First-principles data

crystal  system  functional  remark  result
oxygen vacancy with incorporated nitrogen near the interface between amorphous Al2O3 and the amorphous InGaZnO4 beneath it  6.4 Å from interface 1 on the amorphous InGaZnO4 side  HSE06  one site in one model; the defect moves or rebonds away from this site; a lower structure may be missing; includes a wider rearrangement of the stack; not checked against measurements  DFT reaction energy of passivation against N2 molecules, EF at mid-gap in amorphous InGaZnO4 (negative values exothermic) 1.47 eV; reaction energy of passivation by NH3 with release of 3/2 H2, Fermi level at midgap of amorphous InGaZnO4 (negative = exothermic) 2.58 eV
oxygen vacancy with incorporated nitrogen near the interface between amorphous HfO2 and the amorphous InGaZn4O7 beneath it  2.7 Å from interface 1 on the amorphous InGaZn4O7 side  HSE06  one site in one model; includes a wider rearrangement of the stack; a lower structure may be missing; not checked against measurements  DFT reaction energy of passivation against N2 molecules, EF at mid-gap in amorphous InGaZn4O7 (negative values exothermic) 2.63 eV; reaction energy of passivation by NH3 with release of 3/2 H2, Fermi level at midgap of amorphous InGaZn4O7 (negative = exothermic) 3.74 eV
missing O atom with N added, near the boundary of amorphous SiO2 on amorphous InGaZnO4 (model 2)  1.7 Å from interface 1 on the amorphous SiO2 side  HISS  one site in one model; includes a wider rearrangement of the stack; not checked against measurements  DFT reaction energy of passivation against N2 molecules, EF at mid-gap in amorphous InGaZnO4 (negative values exothermic) 1.18 eV; reaction energy of passivation by NH3 with release of 3/2 H2, Fermi level at midgap of amorphous InGaZnO4 (negative = exothermic) 2.41 eV